Simulation summary

- regular C-C bond with added 2 H near the interface of SiO2 on the polar faces of 4H-SiC (model 4), 1.1 Å into the 4H-SiC from interface 1, the Si face, (0001), of 4H-SiC against SiO2: HSE06 hybrid DFT (remark: one site in one model; this method missed its lab check) isotropic part of the C-13 hyperfine tensor on the atom with the most spin, charge state -1 77.7 MHz